{"compound": "Al3As2GaN2", "space_group": "P3m1, no. 156", "system": "Te_As defect (next to 4 Al), site fraction 1/8", "method": "HSE06", "density of states N(E) averaged over approximately EF ± 0.4 eV [states/eV per atom]": 0.051}